Al5Sr2Zn3 (P-4m2, no. 115)
functional: DFT (PBEsol)
remark: doubtful
density of states within about 0.4 eV of the Fermi level: 0.345 states/eV per atom

Ir8Ni (110) (I4/mmm, no. 139), 11.4 Å thick film
functional: DFT (PBEsol)
work function: 5.67 eV

Cd3GaInO6 (R3m, no. 160)
functional: MACE-MPA-0+D3(BJ) (machine-learned potential)
shear modulus (Hill average): 26.14 GPa
Young's modulus (Hill average): 73.22 GPa
elastic constant C11: 154.4 GPa
elastic constant C12: 98.15 GPa
elastic constant C13: 98.28 GPa
elastic constant C33: 215.9 GPa

In3SbTe2 (C2/c, no. 15)
functional: SevenNet-l3i5 (machine-learned potential)
volume: 30.1 Å³/atom

GeRhTe (100) (Pbca, no. 61), 9.5 Å thick film
functional: DFT (r2SCAN)
surface energy: 1.09 J/m2

CaMgSb (I4/mmm, no. 139), Sc_Ca, 1 out of 18
functional: HSE12s
density of states within about 0.4 eV of the Fermi level: 0.170 states/eV per atom

CaAuAl (P-62m)
functional: DFT (r2SCAN)
volume: 21.3 Å³/atom

CGeY3 (Cmcm, no. 63)
functional: DFT (PBEsol)
elastic Debye temperature: 356.3 K

Mn3Nb2Ta (P4/mmm, no. 123), V_Mn^0 (next to 4 Nb and 4 Ta), relative to the pure elements, supercell of 24 atoms
functional: DFT (r2SCAN)
formation energy: 1.85 eV

Cr4FeMgO8 (Imm2, no. 44), H_i^0, supercell of 28 atoms
functional: DFT (PBEsol)
largest shift of a host atom: 0.702 Å

C2NH8Br (P2_1/m, no. 11), Te_Br, 1 out of 4
functional: HSE06+D3
lattice constant a: 4.575 Å
lattice constant b: 6.237 Å
lattice constant c: 8.463 Å
mean distance from the doped site to its 3 nearest neighbours: 2.546 Å
change in volume per atom: 4.913 %

Al6GdY2Zn6 (Fmmm, no. 69)
functional: hybrid DFT (HSE06)
calculated band gap: 0.00 eV

CdHg2Te3 (Pm, no. 6), Tl_Hg (site 3 of 4), 1 out of 8
functional: DFT (r2SCAN)
calculated gap between filled and empty levels: 0.000 eV

CsTiTe2 (C2/c), neutral Ti vacancy, 32-atom cell, from the pure elements
functional: hybrid DFT (HSE06)
remark: doubtful: it includes the strain energy of another functional's geometry
formation energy: 2.98 eV

AuNb2Ti5 (I4/mmm, no. 139), Zr_Ti (next to 8 Ti), 1 out of 20
functional: hybrid DFT (HSE06)
density of states within about 0.4 eV of the Fermi level: 0.991 states/eV per atom

ordered AlP0.125As0.375Sb0.5 (Pm, no. 6), Sn_Al (site 7 of 8), 1 out of 16
functional: optB86b-vdW
calculated gap between filled and empty levels: 0.000 eV

AsBiHf4P2 (11-20) (P-6m2, no. 187), 9.3 Å thick film
functional: DFT (LDA)
density of states within about 0.2 eV of the Fermi level: 0.422 states/eV per atom

NbS2 (P-6m2, no. 187), 2D sheet, 3 ML
functional: vdW-DF-C09
calculated band gap: 0.00 eV
experiment: bulk NbS2 (phase not stated): band gap = 0 eV (a metal, no gap)

CoTa2 (100) (I4/mcm, no. 140), 6.1 Å thick film
functional: DFT (r2SCAN)
surface energy: 3.17 J/m2

MgPd6Ga8, (10-11) film, about 12 Å thick (on the ordered crystal's own axes)
functional: mBEEF
calculated band gap: 0.00 eV

ordered BeZn0.5Cd0.5S0.5Te1.5 (C2, no. 5)
functional: hybrid DFT (HSE06)
mean distance from Cd to its 4 nearest neighbours: 2.711 Å
mean distance from Zn to its 4 nearest neighbours: 2.569 Å

Y4ScSe4 (I4/m), (110) surface, 6.2 Å film
functional: DFT (r2SCAN)
surface energy: 0.79 J/m2

Ba2O6SrTa (010) (C2/m, no. 12), 6.0 Å thick film
functional: DFT (r2SCAN)
mean distance to the nearest neighbour: 2.143 Å
distance between the film's outermost nuclei: 4.780 Å
shortest distance between two atoms: 1.889 Å

AsCa2CdSb (Cmc2_1, no. 36)
functional: DFT (PBEsol)
formation energy: -0.88 eV/atom